Simulation summary

We ran hybrid DFT (HSE06) on the Nᵢ-Y(Al) complex in wurtzite AlN (P6₃mc, #186) (charge 0, spin 1/2, about Cs symmetry, nucleus: Al with 5 N at 1.88 to 1.91 Å, 1.9 Å from the atom with the most spin) and found that its ²⁷Al C_Q is 7.54 MHz, its nuclear quadrupole coupling asymmetry η is 0.70, its atomic spin population (Voronoi partitioning) is -0.005 electrons, its local s-channel spin population (PAW-sphere projection) is -0.001 electrons, its spin-up minus spin-down p occupation in the atom's PAW sphere is -0.004 electrons and its d-projected spin magnetization within the atom's PAW sphere is -0.001 electrons.

We ran HSE06 on r2SCAN geometries on a Zn atom (neighbours O at 1.94, 1.97 and 2.01 Å; H at 1.63 Å; nearest metal Zn at 2.86 Å; 1.63 Å from the defect) at an O vacancy holding two H (charge 0; as two H on metals; the missing O was bonded to 2 In and 2 Zn; nearest metals Zn at 2.1 Å, Zn at 2.1 Å, In at 2.2 Å, In at 2.8 Å and Zn at 3.2 Å) in amorphous In-Zn oxide (In:Zn = 1:5) (remark: such values missed their lab check; a learned potential made the glass; the sign means little, as η is near 1) and found that its ⁶⁷Zn quadrupole coupling constant (C_Q) is -9.4 MHz and its asymmetry parameter of the nuclear quadrupole interaction is 0.91.

When an O atom (in HO2; bonded to H and O; donating an H bond to N) of reacted O2 (turned into HO2 (with H from the slab, on Si)) on β-Si3N4(0001) with 6.0 Si-H and 6.0 NH per nm² (at a coverage of 0.67/nm²) is calculated with r2SCAN+rVV10 (remark: other products may be lower), the bond length d(O-H) is 0.98 Å, the r(O-O) is 1.46 Å, the H···N distance of the donated hydrogen bond is 1.92 Å and the z coordinate relative to the highest non-hydrogen atom of the slab without adsorbate is 1.8 Å.

When the N(Se)-N(Se) complex in 2H-WSe₂ (P6₃/mmc, #194) (2H polytype, at the measured lattice, charge 0, Cs symmetry, local vibrational mode: the 6th highest of 8) is calculated with DFT (r2SCAN), the proportion of the vibrational mode's kinetic energy carried by the other atom of the defect's N pair is 0.81, the proportion of the vibrational mode's kinetic energy carried by one atom of the defect's nitrogen pair is 0.15 and the angle between the c axis and the displacement of the other of the two N atoms in the defect is 81 °.

When the point defect Cr(Al) in α-Al₂O₃ (R3̄c, #167) (charge +1, spin 1, about C1 symmetry, nucleus: Al with 6 O at 1.83 to 2.02 Å, 2.83 Å from the atom with the most spin) is calculated with hybrid DFT (HSE06), the atomic spin population (Voronoi partitioning) is 0.001 electrons and the local s-channel spin population (PAW-sphere projection) is 0.001 electrons.

When a shorted capacitor of polar (Pca21) Hf0.5Zr0.5O2 (001) between W(110) electrodes (8 cation planes thick, ordered alloy, bcc W strained to fit the film, abrupt single-domain model, polarization counted from cubic fluorite, with 1/2 O added for each outermost cation at its top interface, at the bottom electrode) is calculated with PBEsol on r2SCAN+rVV10 geometries (remark: the same calculation in r2SCAN+rVV10 missed its lab check; includes any change in the interface's bonding), the ΔΦ_B for electrons (P away from electrode − P toward electrode) is -0.47 eV.

We ran LAK on r2SCAN geometries on an O atom (bonded to 3 In and 1 Zn; 3.41 Å from the defect) at an O vacancy holding one H (charge +1; as H on metal; the missing O was bonded to 4 Zn; nearest metals Zn at 1.9 Å, Zn at 1.9 Å, Zn at 2.0 Å, Zn at 2.5 Å and Zn at 3.5 Å) in indium zinc oxide (amorphous, 1 In per 2 Zn) (remark: such values missed their lab check; a learned potential made the glass; the sign means little, as η is near 1) and found that its C_Q (e²qQ/h) of ¹⁷O is -1.61 MHz.

We ran PBE0-D3(BJ)/SMD//B3LYP-D4 on the breaking of the W-O bond in a cluster model of WO₃, WO₂(OH)-OWO₂OH, on reaction with Cl⁻ in the aqueous phase (3 additional explicit water molecules, 1 M etchant, pathway in which the metal first binds the incoming group) (remark: this method missed its lab check; rough, as its top isn't a saddle; the metal has fewer neighbors than in many solids, so may react far more easily than its film; the metal may hold too few waters; ωB97M-V's barriers on metals are below measured ones; forms with a further bridge, which can be much lower, were left out) and found that its Gibbs free energy barrier at 25 °C (largest rise from the reactants or any preceding minimum) is 46.0 kJ mol⁻¹ and its common logarithm of the transition-state theory (TST) rate per bond per second in 1 molar etchant at 25 °C is 4.7.

When the reaction NH2(g) + H* → NH3(g) (abstraction by a radical) at a surface Si atom on H-covered 3C-SiC(001)-2×1 (1.52 nm² cell) is calculated with r2SCAN+rVV10 (remark: not checked against measurements; an electron probably moves on adsorption; other bonds change too; the surface has already gained unpaired spins), the precursor-state adsorption energy before reaction (negative = bound) is -1.88 eV.

When a surface Cu atom (bonded to 8 Cu, and to C and Al of the adsorbate; 0.1 Å above the adsorbate-free surface's top heavy atom) beside the adsorbed product of the step AlMe* → Al* + Me* (earlier: AlMe3 monomer dissociates at its bond to Me, then the fragment gives Me to the face) on bare Cu(111) surface (at a coverage of 1.14/nm²) is calculated with r2SCAN ΔSCF on r2SCAN+rVV10 geometries (remark: its lab check passed, but had no case like this; the product may have lower forms), the Cu 2p3/2 BE (vs. E_F, one-point calibration to experiment) is 932.77 eV, the ΔBE(Cu 2p3/2) vs. the substrate peak is -0.03 eV, the Cu 2p3/2 initial-state shift vs. the substrate line is -0.04 eV and the final-state component of the Cu 2p3/2 CLS (referenced to the substrate line) is 0.01 eV.

We ran DD-PBE0 on HSE06 geometries on the Se(Si)-Pt(Si) complex in diamond cubic Si (Fd3̄m, #227) (charge 0, spin 1, about C3v symmetry, nucleus: Si with 1 Pt at 2.32 Å and 3 Si at 2.34 to 2.36 Å, 2.32 Å from the atom with the most spin, mean of 3 alike) (remark: the ground state is unsure; sensitive to the k-mesh; rough, as it's sensitive to the k-mesh; the isotropic part lacks core polarization) and found that its ²⁹Si isotropic hf coupling (A_xx + A_yy + A_zz)/3 is -49.3 MHz and its anisotropic ²⁹Si hyperfine constant b (A∥ = a + 2b) is -9.32 MHz.

We ran harmonic transition-state theory on RPBE//rev-vdW-DF2 on (CH₃)₂NNH₂* decomposition to CH₃N(CH₂)NH₂* and H* on the (0001) face of ruthenium carrying 2.5 acetylacetonate groups per square nanometer (1.59 nm² cell, acac: acetylacetonate) (remark: any barrier to entering the layer is left out; may be too fast, as any rise to the separated fragments isn't counted) and found that its log10 of the reactive sticking coefficient at 300 °C, neglecting site blocking by the layer is -12.7.